| Formula | Space group | System | Method | Near-Fermi-level density of states (DOS, window half-width ≈ 0.2 eV) [states/eV per atom] |
|---|---|---|---|---|
| ordered InSbSe1.5Te1.5 | #1 | nanosheet, layer count 1 | DFT-LDA | 0.364 |